DFT (r2SCAN) run on monoclinic hafnium(IV) oxide (space group P21/c), Ti incorporated on the Hf sublattice adjacent to a Hf vacancy defect (remark: the host may rearrange around Ti_Hf–v_Hf(0); Ti_Hf–v_Hf can rearrange into a lower defect; the host may rearrange around v_Hf(0)) finished: pair binding energy (isolated defects minus complex) for (Ti_{Hf}–Vac_{Hf})^{0} formed from Ti_{Hf}^{0} + Vac_{Hf}^{0} = 0.42 eV